Computed values

MoN$_2$ (P6$_4$22) | RS-DDH+SOC | calculated band gap: 0.75 eV
Co$_2$NiCdN (P4/mmm), using the Co$_2$NiZnN cell parameters | GGA-PBEsol | density of states within about 0.2 eV of the Fermi level: 0.931 states/eV per atom | spin polarisation near the Fermi level: -2.85 % | largest spin moment on one atom: 0.488 μB
ZrTiN$_2$O (C2/m) | r²SCAN | volume: 12.2 Å³/atom
Al$_4$NAs$_3$ (Amm2) | GFN1-xTB (tight binding) (remark: doubtful: it relaxed to a cell whose proportions differ from the given one's by over 8%) | volume: 18.3 Å³/atom
SiP (R-3m), -1% (0001) biaxial strain | r2SCAN+D3(BJ) | lattice constant a: 3.481 Å | lattice constant c: 22.72 Å | density: 2.467 g/cm³ | mean distance to the nearest neighbour: 2.244 Å | shortest distance from P to its first shell of neighbours: 2.244 Å | longest distance from P to its first shell of neighbours: 2.244 Å [expt.: unstrained SiP (Cmc21): density 2.4 g/cm³ (powder)]
AgIr7 (P4/mmm) | optPBE-vdW | volume: 15.1 Å³/atom
Zr$_3$Ga$_5$ (Pmmm) | HSE | formation energy: -0.61 eV/atom
SrZnOTe (P6$_3$mc) | GGA-PBEsol | electron effective mass: 0.18 m_e
In$_4$P$_3$As (P3m1) | LDA (remark: doubtful: the gap is so narrow that the bands may be crossed or inverted) | calculated smallest direct gap: 0.070 eV
Fr$_2$Li$_3$I$_4$Br (C2/m) | DD-RSH-CAM | calculated band gap: 6.30 eV
PdAg$_2$Br$_6$ (P-31m) | PBE0 | calculated smallest direct gap: 1.574 eV
BaZnO2 (Cmcm), +2% biaxial strain in the (010) plane | HSE | calculated band gap: 3.77 eV
Ba$_3$SrHf$_2$S$_8$ (C2) | GGA-PBEsol | bulk modulus: 32 GPa
MgSiSb2 (Cm) | HSE (remark: doubtful: it includes the strain energy of another functional's geometry) | formation energy: -0.07 eV/atom
two-layer pseudowollastonite (CaSiO$_3$), -1% (001) biaxial strain | r²SCAN | longest distance from O to its first shell of neighbours: 1.662 Å | strain normal to the (001) plane: 0.849 %
NiAgPb4 (P4/mmm) | r²SCAN (remark: without LO-TO splitting) | highest zone-center phonon: 121 cm-1